Pb substituting for Ga (site 4 of 5) in In3Ga5P7As [Pmm2] (1 in 10) was studied in r2SCAN+rVV10 (remark: doubtful), where its ΔE$_{sub}$ equals 2.01 eV.
The In$_{Zn}$ defect in orthorhombic ZnSiN$_{2}$ (sublattice concentration 1/8) was studied in r2SCAN+D4, where its ΔE$_{sub}$ equals 3.20 eV.
Within DFT-r2SCAN, Cu substituting for Zn (site 4 of 5) in Mg3Zn5S5Se3 [Pm] (1 in 10) is found to have a ΔE$_{sub}$ of 1.76 eV.
Within MACE-MPA-0 (machine-learned potential), Zr substituting for Sc in MgScNiCu [F-43m] (1 in 8) is found to have a ΔE$_{sub}$ of 0.11 eV.
Within DFT (LDA), the Bi$_{Nb}$ defect in Nb$_{2}$C [P$\bar{3}$m1] (sublattice concentration 1/18) (remark: doubtful: it includes the strain energy of another functional's geometry) is found to have a ΔE$_{sub}$ of 3.78 eV.
Within MS1, the Sb$_{Te}$ defect (site 5 of 5) in Hg$_{4}$MgTe$_{5}$ [Cm] (sublattice concentration 1/15) (remark: doubtful: it includes the strain energy of another functional's geometry) is found to have a ΔE$_{sub}$ of 1.10 eV.
The Pt$_{Ir}$ defect in IrLaCa$_{2}$Sr [P2/m] (sublattice concentration 1/6) was studied in DFT-r2SCAN, where its ΔE$_{sub}$ equals -1.09 eV.
Within DFT-r2SCAN, Cu substituting for Mn (site 3 of 3) in La2Mn3RhP4 [P-4m2] (1 in 9) (remark: doubtful: the cells may be in different spin or electronic states, so their differences needn't come from the stated change) is found to have a ΔE$_{sub}$ of -2.39 eV.
The Hg$_{Cu}$ defect in Cu$_{2}$AgPS$_{4}$ [I$\bar{4}$2m] (sublattice concentration 1/8) was studied in DFT-r2SCAN, where its ΔE$_{sub}$ equals 2.12 eV.
The P$_{B}$ defect in AlB2-type YB$_{2}$ [P6/mmm] (sublattice concentration 1/16) was studied in SevenNet-l3i5 (machine-learned potential), where its ΔE$_{sub}$ equals -1.31 eV.
The Ti$_{Fe}$ defect in Fe$_{2}$B [I4/mcm] (sublattice concentration 1/16) was studied in DFT-r2SCAN (remark: doubtful), where its ΔE$_{sub}$ equals -0.19 eV.
Within DFT-r2SCAN, the Mn$_{Mo}$ defect (site 3 of 3) in Rh$_{5}$Mo$_{3}$ [Amm2] (sublattice concentration 1/12) is found to have a ΔE$_{sub}$ of 0.05 eV.
Within MS0, the Re$_{Pb}$ defect in β-PbO$_{2}$ (sublattice concentration 1/8) (remark: doubtful: it includes the strain energy of another functional's geometry) is found to have a ΔE$_{sub}$ of -2.96 eV.
The Ti$_{In}$ defect in Al$_{4}$InBAs$_{6}$ [P3m1] (sublattice concentration 1/4) was studied in DFT-PBEsol (remark: doubtful: it includes the strain energy of another functional's geometry), where its ΔE$_{sub}$ equals -0.31 eV.
Within r2SCAN+rVV10, the Br$_{P}$ defect (site 2 of 2) in orthorhombic CdP$_{2}$ (sublattice concentration 1/16) is found to have a ΔE$_{sub}$ of 0.16 eV.
Within DFT-r2SCAN, the Sb$_{Ta}$ defect (site 3 of 3) in NbTa$_{5}$N$_{3}$ [R3] (sublattice concentration 1/20) is found to have a ΔE$_{sub}$ of 3.39 eV.
The Pb$_{Al}$ defect in AlGaNP [P$\bar{4}$m2] (sublattice concentration 1/8) was studied in TM (remark: doubtful: it includes the strain energy of another functional's geometry), where its ΔE$_{sub}$ equals 3.06 eV.
The Mn$_{Co}$ defect in Co$_{2}$IrTi$_{3}$ [P4/mmm] (sublattice concentration 1/8) was studied in DFT-r2SCAN (remark: doubtful), where its ΔE$_{sub}$ equals 0.26 eV.
Within r2SCAN+D3(BJ)-ATM, the Hf$_{Zr}$ defect in ZrLaTe$_{3}$ [C2/m] (sublattice concentration 1/6) (remark: doubtful: it includes the strain energy of another functional's geometry) is found to have a ΔE$_{sub}$ of 0.39 eV.
The Si$_{As}$ defect (4-fold site) in PbMg$_{4}$P$_{2}$As$_{2}$ [P4/mmm] (sublattice concentration 1/8) was studied in DFT-PBEsol, where its ΔE$_{sub}$ equals 0.75 eV.
The Sb$_{Te}$ defect (site 2 of 2) in Ga$_{2}$Ag$_{2}$SeTe$_{3}$ [C2] (sublattice concentration 1/12) was studied in optB86b-vdW (remark: doubtful: it includes the strain energy of another functional's geometry), where its ΔE$_{sub}$ equals 1.02 eV.
Within DFT-PBEsol, the Y$_{Hf}$ defect in Hf$_{2}$CSn [R$\bar{3}$m] (sublattice concentration 1/14) is found to have a ΔE$_{sub}$ of 0.14 eV.
Within DFT-PBEsol, the Sb$_{Pt}$ defect (11-fold site) in Pt$_{2}$Si [P31m] (sublattice concentration 1/18) is found to have a ΔE$_{sub}$ of 1.99 eV.
The Mo$_{Ta}$ defect in Co$_{7}$Ta [Fm$\bar{3}$m] (sublattice concentration 1/4) was studied in DFT-PBEsol, where its ΔE$_{sub}$ equals 0.63 eV.
The Sc$_{Ti}$ defect in Ti$_{4}$Zr [C2/m] (sublattice concentration 1/24) was studied in r2SCAN+SOC (remark: doubtful: it includes the strain energy of another functional's geometry), where its ΔE$_{sub}$ equals 0.23 eV.
Within DFT-r2SCAN, Ti substituting for Nb (site 1 of 2) in Hf2Nb3C5 [C2/m] (1 in 9) is found to have a ΔE$_{sub}$ of -0.59 eV.
The Hf$_{Sc}$ defect in ScY$_{4}$As$_{5}$ [I4/m] (sublattice concentration 1/4) was studied in r2SCAN+SOC (remark: doubtful: it includes the strain energy of another functional's geometry), where its ΔE$_{sub}$ equals 0.70 eV.
Hf substituting for Ca in CaV2O5 [P21/m] (1 in 4) was studied in DFT-PBEsol (remark: doubtful: it relaxed to a cell whose proportions differ from the given one's by over 8%), where its ΔE$_{sub}$ equals 1.01 eV.
The Pt$_{Ag}$ defect in AlHg$_{2}$AgTe$_{4}$ [I$\bar{4}$2m] (sublattice concentration 1/4) was studied in LAK (remark: doubtful: it includes the strain energy of another functional's geometry), where its ΔE$_{sub}$ equals 0.81 eV.
The P$_{S}$ defect (site 6 of 8) in Zn$_{7}$CdS$_{8}$ [Pm] (sublattice concentration 1/16) was studied in DFT-PBEsol, where its ΔE$_{sub}$ equals 2.23 eV.
Within PET-OMAD-S (machine-learned potential), the Pt$_{Au}$ defect (site 4 of 4) in Al$_{8}$Au$_{4}$CaSi [P4mm] (sublattice concentration 1/8) is found to have a ΔE$_{sub}$ of -1.01 eV.
Within DFT-PBEsol, the Sn$_{Cu}$ defect in chalcopyrite CuBSe$_{2}$ (sublattice concentration 1/8) is found to have a ΔE$_{sub}$ of 3.07 eV.